crystal & case & functional & shortest adsorbate-surface H(ads)···Cu(surf) contact (non-bonded) [angstrom] \\
\hline
BMe3 adsorbed on bare Cu(111) & molecular adsorbate, areal density 1.14 nm⁻² & r²SCAN+rVV10 & 2.68 \\